At the HSE06 on r2SCAN geometries level, an In atom (with a share of the trapped electrons; neighbours O at 2.07, 2.19, 2.25 and 2.28 Å; nearest metal Ga at 2.68 Å; 1.69 Å from the defect) at an O vacancy (charge 0; the missing O was bonded to 2 In and 2 Ga; nearest metals In at 1.7 Å, Ga at 1.7 Å, In at 2.1 Å, Ga at 2.9 Å and Ga at 3.6 Å) in a-InGaO (In:Ga = 2:1) (remark: such values missed their lab check, which had only other elements; a learned potential made the glass; includes a lasting rearrangement of the glass) shows a quadrupole coupling C_Q of ¹¹⁵In of -305 MHz and a field-gradient asymmetry η of 0.20.
According to DFT (r2SCAN), a Si vacancy with added 2 H near the interface of HfO2/SiO2 on Si(001) (top interface SiO2/Si(001), no. 1, 3.0 Å on the Si side) (remark: one site in one model; a nearby site is lower; a lower state of another sort isn't counted; not checked against measurements) has a passivation reaction energy (negative if exothermic) exchanging atoms with H2 molecules (Fermi level at mid-gap of Si) of -1.83 eV.
According to r2SCAN with a full core hole, an O atom (neighbours Zn at 2.07 Å (which has 4 O), In at 2.12 Å (5 O), In at 2.14 Å (6 O), In at 2.15 Å (5 O)) in a-InZnO (In:Zn = 2:1) (sample 4, generated by quenching, no defect introduced, smeared by 1 eV, energy axis anchored to the peak position measured for ZnO) (remark: such values missed their lab check; a learned potential made the glass) has an onset of the O K-edge absorption (where the cross-section reaches 0.25 Mb) of 531.62 eV, a centroid of the O K-edge absorption (over 528 to 548 eV) of 538.37 eV, a peak energy of the O K-edge absorption (1st of 2 peaks) of 532.9 eV and a peak energy of the O K-edge absorption (2nd of 2 peaks) of 538.0 eV.
At the B3LYP-D4/C-PCM level, the aqueous oxidation of the Si-Si bond of SiH(OSiH3)(SiH3)-SiH3 (a cluster model of silicon's native oxide) by peracetic acid with HF (3 more explicit waters, c(etchant) = 1 mol/L, etchant preassembled, oxidation in multiple steps) (remark: this method missed its lab check) shows a Gibbs energy rise at 25 °C (between the two points that set ωB97M-V's barrier) of 86.5 kJ/mol.
According to transition-state theory on RPBE-D3(0) on r2SCAN+rVV10 geometries, one Cl atom on free-standing graphene with a divacancy whose 4 rim atoms are replaced by N (remark: not checked against measurements; a lower site may be missing; the atom probably desorbs more easily than it passes; rough, by a factor of ten or more; no tunnelling) has a log10 of the rate of crossing the barrier through the sheet in s⁻¹ (from where it lands, 25 °C) of -42.0 and a log10 of the rate of crossing the barrier through the sheet in s⁻¹ (from where it lands, 400 °C) of -12.3.
At the HSE06 ΔSCF on r2SCAN+rVV10 geometries level, a Cl atom (bonded to Ta; Cl-Ta 2.31 Å; one of 3 alike) of intact adsorbed TaCl5 on uncovered (100) face of Si0.5Ge0.5, reconstructed into asymmetric dimers with primitive (2×2) periodicity (adsorbed at an areal density of 0.82/nm²) (remark: its lab check passed, but had no case like this; one random arrangement of the alloy; partly dissociated, with a bond stretched by over 18%; less sure, as electrons probably drifted into a level that the hole pulls down) shows a core-level Cl 2p3/2 binding energy (from the vacuum level of the adsorbate-free surface, calibrated to one measured line) of 204.09 eV.
At the binary-encounter-Bethe (BEB) theory on Hartree-Fock orbitals with an ωB97M-V threshold level, gaseous [ZnF2]2 (name: zinc difluoride dimer) (remark: this method missed its lab check; its ionization threshold is unsure) shows a peak total electron-impact ionization cross section of 9.01 Å².
At the HSE06 on r2SCAN geometries level, an O atom (bonded to 1 In and 3 Zn; 3.33 Å from the defect) at interstitial H (charge -1; as H on metal; nearest metals Ga at 1.8 Å, In at 1.9 Å, Ga at 2.6 Å, In at 2.8 Å and Zn at 3.5 Å) in a-InGaZnO4 (cooling rate 3 K/ps) (remark: such values missed their lab check; a learned potential made the glass; usually not the lowest form at this charge; includes a lasting rearrangement of the glass) shows a quadrupole coupling C_Q of ¹⁷O of -3.52 MHz.
According to r2SCAN+rVV10, a t-HfO2 (112) slab in vacuum (P42/nmc, 7 cation layers) (hkl relative to a 3.6 Å × 3.6 Å × 5.2 Å cell, unpassivated) (remark: not checked against measurements) has a surface energy (mean of both faces) of 1.97 J/m2 and a magnitude of the difference between its faces' vacuum levels of 0.00 eV.
According to PW6B95-D3(BJ)//ωB97X-D3(BJ), the entrance-channel complex of the gas-phase Ta(CH3)3Cl2 + N2H4 → Ta(NH2NH)(CH3)2Cl2 + CH4 protolysis (singlet state) (remark: not checked against measurements) has an enthalpy at 298 K relative to the separated reactants of -58.7 kJ/mol.
At the DFT (r2SCAN) level, an In atom (bonded to 4 O; 3.47 Å from the defect) at an O vacancy holding two H (charge 0; as two H on metals; the missing O was bonded to 3 In; nearest metals In at 1.8 Å, In at 2.2 Å, In at 2.3 Å, In at 3.1 Å and In at 3.3 Å) in a-InZnO (In:Zn = 5:1) (remark: such values missed their lab check, which had only other elements; a learned potential made the glass; includes a lasting rearrangement of the glass) shows a quadrupole coupling C_Q of ¹¹⁵In of -253 MHz and a field-gradient asymmetry η of 0.74.
According to optB88-vdW//rev-vdW-DF2, Ir(hfac)(CO)2* → Ir(CF3C(O)CC(CF3)O)(CO)2* + H* on Ir(111) + 5.6 CO/nm² (1.61 nm² cell, hfac: hexafluoroacetylacetonate) (remark: the same calculation in rev-vdW-DF2 missed its lab check on clean surfaces' barriers) has an activation barrier from the adsorbed reactant of 0.87 eV and an energy of the transition state relative to the gas-phase reactant of -0.72 eV.